Computed values

C2F2O4Xe [C2/m, No. 12], (100)-plane biaxial strain: -4.5% / HSE06+BSE / ground-state direct-exciton binding energy: 3.828 eV
Cl5Sb [P63/mmc, No. 194] / HSE06+BSE / ground-state direct-exciton binding energy: 1.996 eV / excitation energy of the lowest-lying bright excitonic state: 1.967 eV
CaS2C2O6F6 [R-3], +2.4% biaxial strain in the (0001) plane / G0W0+BSE / ground-state direct-exciton binding energy: 2.903 eV / excitation energy of the lowest-lying bright excitonic state: 8.142 eV / n(589 nm) with excitonic effects: 1.453
AgBC4N4 [P-43m, No. 215], (001)-plane biaxial strain: -1.6% / HSE06+BSE / ground-state direct-exciton binding energy: 1.891 eV / excitation energy of the lowest-lying bright excitonic state: 4.328 eV / photon energy at which the absorption coefficient reaches 10 μm⁻¹: 4.210 eV / reflectance at 589 nm: 6.179 % / real refractive index (589 nm): 1.662
AuInS2 [P42/m, No. 84], (001)-plane biaxial strain: +1% / HSE06+BSE / ground-state direct-exciton binding energy: 0.810 eV / excitation energy of the lowest-lying bright excitonic state: 3.386 eV / n(589 nm) with excitonic effects: 2.342
VS2H [R3m] / G0W0+BSE / ground-state direct-exciton binding energy: 0.138 eV / excitation energy of the lowest-lying bright excitonic state: 2.930 eV / n(589 nm) with excitonic effects: 3.972
C2CaO6Sn [R-3, No. 148] / HSE06+BSE / ground-state direct-exciton binding energy: 0.987 eV / excitation energy of the lowest-lying bright excitonic state: 4.003 eV / photon energy at which the absorption coefficient reaches 10 μm⁻¹: 3.789 eV / reflectance at 589 nm: 12.33 % / real refractive index (589 nm): 2.083
CaMo2O8Pb [I-4, No. 82] / HSE06+BSE / ground-state direct-exciton binding energy: 1.090 eV / excitation energy of the lowest-lying bright excitonic state: 3.401 eV / n(589 nm) with excitonic effects: 2.255
NaScAg2Cl6 [R3] / HSE06+BSE / ground-state direct-exciton binding energy: 1.255 eV / excitation energy of the lowest-lying bright excitonic state: 3.357 eV / n(589 nm) with excitonic effects: 1.960
F4Si [C2/c, No. 15], cell parameters taken from GeF4 / G0W0+BSE / ground-state direct-exciton binding energy: 3.175 eV / excitation energy of the lowest-lying bright excitonic state: 11.02 eV / n(589 nm) with excitonic effects: 1.309
Ba2CuFO2 [R-3m, No. 166] / HSE06+BSE / ground-state direct-exciton binding energy: 1.389 eV / excitation energy of the lowest-lying bright excitonic state: 2.791 eV / n(589 nm) with excitonic effects: 1.989
C6H16O14 [P-1, No. 2], under 2 GPa pressure / HSE06+BSE / ground-state direct-exciton binding energy: 1.193 eV / n(589 nm) with excitonic effects: 1.657
Kr [P63/mmc, No. 194], uniaxial strain ∥ [1-100]: +2% / HSE06+BSE / ground-state direct-exciton binding energy: 2.033 eV / excitation energy of the lowest-lying bright excitonic state: 6.601 eV / n(589 nm) with excitonic effects: 1.447; vs experimental value: unstrained Kr (solid, Fm-3m): exciton binding energy 1.5 eV (Frenkel exciton, gap minus lowest exciton energy), refractive index 1.346 (at 546.1 nm, solid at the triple point)
CNRb [R3m, No. 160], cell parameters taken from KCN / HSE06+BSE / ground-state direct-exciton binding energy: 2.564 eV / excitation energy of the lowest-lying bright excitonic state: 4.796 eV / n(589 nm) with excitonic effects: 1.683
AlF6K3 [Fm-3m, No. 225], +2% biaxial strain in (001), no Poisson relaxation / G0W0+BSE / ground-state direct-exciton binding energy: 1.778 eV / n(589 nm) with excitonic effects: 1.377; vs experimental value: unstrained AlF6K3 (I41/a): refractive index 1.377 (at 589 nm)
NbO4Sc [Cmmm, No. 65], uniaxial strain ∥ [100]: -0.8% / G0W0+BSE / ground-state direct-exciton binding energy: 0.589 eV / n(589 nm) with excitonic effects: 2.377